- IrCrV₄ (space group Cmmm, No. 65): r2SCAN volume 13.0 Å3/atom